DFT results

r²SCAN+rVV10 predicts that C₁₄H₂₆N₂O₁₂Zn (space group P-1, triclinic) has a mean atoms-in-molecules (AIM) charge on N of -1.34 e, a mean atoms-in-molecules (AIM) charge on H of 0.43 e, a mean atoms-in-molecules (AIM) charge on Zn of 1.39 e, a mean atoms-in-molecules (AIM) charge on C of 0.39 e and a mean atoms-in-molecules (AIM) charge on O of -1.27 e.

r²SCAN gives Ba₂Pd₆SiP (space group R-3m, rhombohedral) a compression modulus of 101 GPa.

r²SCAN+rVV10 gives Cd(NH3)2Br2 (space group C2/m) a hole mass mh at 7 degrees from [101] of 1.6 m_e, a hole mass mh at 31 degrees from [10−1] of 2.2 m_e and an effective mass of holes in the b direction of 2.2 m_e.

r²SCAN+rVV10 gives K₂Cu₂PaTe₄ (space group C2/m, monoclinic) an unsigned on-site spin magnetic moment (Pa, w/ SOC) of 0.97 μB.

r²SCAN+rVV10 predicts that HgAs2 (space group C2/m) has a bare Drude plasma energy of 2.25 eV, a lowest unscreened intraband plasma energy over electric-field directions of 1.16 eV, an energy of the lowest plasmon mode of 0.74 eV, an interband transition threshold of 1.13 eV, a spectral width of the transmission window above the plasmon of 0.40 eV and a solar absorptivity of the opaque material of 62 %.

r²SCAN gives CrMnIr₆ (space group P4/mmm, tetragonal) a calculated band gap with SOC of 0.00 eV.

r²SCAN+rVV10 gives LiAgPdBr₆ (space group P-31c, trigonal) an effective hole mass parallel to the ab plane of 1.4 m_e and a c-axis hole mass mh,c of 0.76 m_e.

r²SCAN gives Mg5Al2 (space group Ibam) a bare Drude plasma energy of 5.48 eV, a lowest unscreened intraband plasma energy over electric-field directions of 5.22 eV, an energy of the lowest plasmon mode of 12.17 eV, a plasmonic figure of merit −ε′/ε″ at 633 nm of 1.0, a solar absorptivity of the opaque material of 22 % and a VLT (10 nm film) of 12 %.

r²SCAN gives LaCuSi₂ (space group Cmcm, orthorhombic) a R at λ = 450 nm of 53 %, a R at λ = 550 nm of 51 %, a R at λ = 633 nm of 53 % and a R at λ = 650 nm of 54 %.

HSE06 gives RaAuF₆ (space group P-1, triclinic) a calculated Eg^dir of 2.66 eV and a calculated band gap with SOC of 2.54 eV.

r²SCAN gives Ti₂SnN (space group R3m, rhombohedral) a calculated band gap of 0.0 eV.

r²SCAN gives Ca₃MnSc₃Se₈ (space group R-3m, rhombohedral) an E_form of -1.9 eV atom⁻¹.